{"compound": "WSn3S6Te2", "space_group": "P3m1", "system": "fixed WMo3S6Te2 cell", "method": "r²SCAN+rVV10", "lowest q = 0 optical phonon frequency ν_opt (minus sign if imaginary) [cm⁻¹]": 17.96}
{"compound": "NOClF4", "space_group": "I4cm", "system": "at 4.5 GPa", "method": "rVV10", "lowest q = 0 optical phonon frequency ν_opt (minus sign if imaginary) [cm⁻¹]": 66.84}
{"compound": "Lu2Mg", "space_group": "P63/mmc", "method": "SevenNet-0 (machine-learned potential)", "lowest q = 0 optical phonon frequency ν_opt (minus sign if imaginary) [cm⁻¹]": 41.08}
{"compound": "KTlH2F4", "space_group": "I422", "method": "PBEsol", "lowest q = 0 optical phonon frequency ν_opt (minus sign if imaginary) [cm⁻¹]": 65.39}
{"compound": "Pb3CdSn2S6", "space_group": "Amm2", "method": "PBEsol", "lowest q = 0 optical phonon frequency ν_opt (minus sign if imaginary) [cm⁻¹]": -81.09}
{"compound": "Tl4H3F", "space_group": "I4/mmm", "method": "PBEsol", "lowest q = 0 optical phonon frequency ν_opt (minus sign if imaginary) [cm⁻¹]": -725.8}
{"compound": "B2BrI5", "space_group": "Pm", "method": "rVV10", "lowest q = 0 optical phonon frequency ν_opt (minus sign if imaginary) [cm⁻¹]": 28.80}
{"compound": "Hf2NbC3", "space_group": "P-3m1", "system": "-0.8% strain applied along the [0001] axis", "method": "r2SCAN", "lowest q = 0 optical phonon frequency ν_opt (minus sign if imaginary) [cm⁻¹]": 119.0}